Simulation summary

When a-SiTiO4/InGaP2 is calculated with dielectric-dependent PBE0 (remark: a learned potential made the glass; this method failed its lab check), the calculated gate dielectric bandgap is 6.579 eV.
We ran dielectric-dependent PBE0 on amorphous Si1O0.44N1.04 on SiGe3 (remark: a learned potential made the glass; this method failed its lab check) and found that its calculated gate dielectric bandgap is 5.788 eV.
We ran dielectric-dependent PBE0 on a-SiTiO4/3C-SiC (remark: a learned potential made the glass; this method failed its lab check) and found that its calculated gate dielectric bandgap is 6.579 eV.
We ran dielectric-dependent PBE0 on amorphous Zr0.7Al0.3O1.13N0.48 on 4H-SiC (remark: a learned potential made the glass) and found that its calculated gate dielectric bandgap is 4.198 eV.
When amorphous Ti0.8Al0.2O1.9 on GaAs is calculated with dielectric-dependent PBE0 (remark: a learned potential made the glass; this method failed its lab check), the calculated gate dielectric bandgap is 4.718 eV.
When amorphous Si1O0.44N1.04 on 4H-SiC is calculated with dielectric-dependent PBE0 (remark: a learned potential made the glass), the calculated gate dielectric bandgap is 5.788 eV.
When amorphous Ga0.8Hf0.2O1.6 on GaN is calculated with dielectric-dependent PBE0 (remark: a learned potential made the glass), the calculated gate dielectric bandgap is 5.076 eV.
We ran dielectric-dependent PBE0 on amorphous La0.6Ca0.4O1.3 on GaN (remark: a learned potential made the glass) and found that its calculated gate dielectric bandgap is 4.983 eV.
When a-TiO2/GaSb is calculated with dielectric-dependent PBE0 (remark: a learned potential made the glass; this method failed its lab check), the calculated gate dielectric bandgap is 4.660 eV.
When a-Mg0.9La0.1O1.05/Ge is calculated with dielectric-dependent PBE0 (remark: a learned potential made the glass; this method failed its lab check), the calculated gate dielectric bandgap is 5.617 eV.
We ran dielectric-dependent PBE0 on a-Ga0.7Al0.3O1.5/Si (remark: a learned potential made the glass; this method failed its lab check) and found that its calculated gate dielectric bandgap is 5.377 eV.
We ran dielectric-dependent PBE0 on a-Nb2Sr2O7/Si (remark: a learned potential made the glass; this method failed its lab check) and found that its calculated gate dielectric bandgap is 5.907 eV.